We ran HSE06 on r2SCAN geometries on a Zn atom (neighbours O at 1.98, 2.01, 2.07, 2.23 and 2.28 Å; nearest metal Zn at 2.82 Å; 2.43 Å from the defect) at interstitial H (charge 0; as H on metal; nearest metals Zn at 1.8 Å, Ga at 2.3 Å, Zn at 2.4 Å, Ga at 2.5 Å and Ga at 3.3 Å) in amorphous InGaZnO4 (cooled at 270 K/ps) (remark: a learned potential made the glass; the structure isn't a minimum in HSE06; this form is never the stable one in HSE06) and found that its s-channel spin population in the atom's projector augmented-wave sphere is -0.002 electrons, its p-orbital spin population in the atom's PAW sphere is -0.002 electrons and its on-site d spin population (PAW sphere) is 0.001 electrons.